{"formula": "KYbS2", "sg": "R-3m, rhombohedral", "xc": "DFT (r2SCAN)", "mean Bader charge on potassium atoms [e]": 0.81, "mean Bader charge on ytterbium atoms [e]": 1.88, "mean Bader charge on sulfur atoms [e]": -1.34}
{"formula": "hafnium diphosphide (HfP2)", "sg": "P4/nmm, tetragonal", "xc": "DFT (r2SCAN)", "unscreened Drude plasma energy [eV]": 5.19, "lowest unscreened intraband plasma energy over electric-field directions [eV]": 2.39, "lowest plasmon excitation energy [eV]": 20.33, "αs (opaque sample) [%]": 46, "luminous transmittance of a 10 nm thick film [%]": 17, "hyperbolic bandwidth [eV]": 0.26}
{"formula": "K4Ce3S8", "sg": "R-3m, rhombohedral", "xc": "hybrid DFT (HSE06)", "calculated VBM–CBM gap [eV]": 2.1}
{"formula": "Ti3S", "sg": "I-4, tetragonal", "xc": "DFT (r2SCAN)", "hyperbolic bandwidth [eV]": 0.00, "average imaginary part of the interband relative permittivity (800–2500 nm)": 44}